Calculations on Hf2Pd3Ag (P4mm) with rMS-RPBEl yield a formation enthalpy of -0.71 eV/atom.
Calculations on PbGe4Se5 (Immm) with SevenNet-l3i5 (machine-learned potential) yield a formation enthalpy of -0.26 eV/atom.
Calculations on Fe6NiIrAl8 (I4/mmm) with DFT-PBEsol yield a formation enthalpy of -0.49 eV/atom.
With SCAN, we obtain for BaGa2B2S7 (R32) (remark: doubtful: it includes the strain energy of another functional's geometry) a formation enthalpy of -0.86 eV/atom.
Calculations on Mg3Y4Ga (P4/mmm) with DFT-PBEsol yield a formation enthalpy of -0.24 eV/atom.
Calculations on Cu4SnPbS4Se2 (Cm) with BEEF-vdW (remark: doubtful: it includes the strain energy of another functional's geometry) yield a formation enthalpy of -0.29 eV/atom.
Calculations on AlB2N2As (Imm2) with DFT-HSE06 (remark: doubtful: it includes the strain energy of another functional's geometry) yield a formation enthalpy of -0.52 eV/atom.
With SevenNet-0 (machine-learned potential), we obtain for LaCuO2 (P63/mmc) a formation enthalpy of -2.37 eV/atom.
With OFR2, we obtain for Y2HfScZn12 (P-6m2) (remark: doubtful: it includes the strain energy of another functional's geometry) a formation enthalpy of -0.28 eV/atom.
Calculations on ZrCo2Ge3 (I4/mmm) with DFT-r2SCAN yield a formation enthalpy of -0.37 eV/atom.
Calculations on NaCuC2 (P4/mmm) with RPA@r²SCAN yield a formation enthalpy of 0.22 eV/atom.
With PET-OMat-S (machine-learned potential), we obtain for ZrCu2Sb (P63/mmc) a formation enthalpy of -0.17 eV/atom.